First-principles data

PET-OMAD-S (machine-learned potential) predicts that ordered In₀.₂Al₀.₈P (space group R3m) has a lowest optical phonon frequency at Γ (imaginary shown as negative) of 48.09 cm-1.
MS-B86bl predicts that ordered Sr₀.₅Ca₀.₅SnTe₀.₅S₁.₅ (space group Pm) has an average volume per atom of 29.3 Å^3/atom.
PET-MAD-S 1.6 (machine-learned potential) predicts that SrBeSbH (space group P3m1) (+3% uniaxial deformation along [0001], cell otherwise fixed) (remark: without LO-TO splitting) has a highest phonon wavenumber at q = 0 (without LO–TO splitting) of 1474 cm-1.
DFT-HSE06 predicts that intermetallic Y₃Pd₂Cu (space group P4/mmm) has a formation enthalpy of -0.77 eV atom⁻¹.
DFT-r2SCAN predicts that the indium gallium aluminum antimonide InGaAlSb₃ (space group Cmc2₁) has a formation enthalpy of -0.23 eV atom⁻¹.
DFT-PBEsol predicts that CsYSTe (space group R3m) has a hole effective mass mh* harmonically averaged over directions of 0.387 m_0, a Voigt–Reuss–Hill shear modulus of 21.96 GPa, a modulus of elasticity (Hill average) of 54.98 GPa, an elastic tensor component C11 of 65.85 GPa and an elastic tensor component C12 of 19.08 GPa.
DFT-r2SCAN gives intermetallic ZrPdCuSn (space group F4̄3m) a computed bandgap of 0.00 eV.
DFT-r2SCAN predicts that HfSi2GeO8 (space group Cmm2) (at 1.5 GPa) has a maximum first-shell bond length around silicon of 1.900 angstrom and a volume change of -0.573 %.
DFT-PBEsol predicts that ordered Ge₀.₅Si₂.₅N₄ (space group F4̄3m) (external pressure of 4 GPa) has an average volume per atom of 8.4 Å^3/atom.
r2SCAN+D3(BJ) predicts that intermetallic SrMg₃Ga (space group Cmcm) (remark: doubtful: it includes the strain energy of another functional's geometry) has a formation enthalpy of -0.16 eV atom⁻¹.
DFT-r2SCAN gives K3RbGe2As4 (space group Cm) (-2% uniaxial strain along [100]) a computed bandgap of 1.15 eV.
DFT-r2SCAN predicts that the strontium iron platinum phosphide SrFePtP₂ (space group I4̄m2) has a mass per unit volume of 7.442 g/cm3, a mean NN distance of 2.499 angstrom, a length of lattice vector a of 3.848 angstrom, a unit cell dimension c of 12.07 angstrom and a mean bond length between the Pt site and its 4 nearest neighbours of 2.318 angstrom.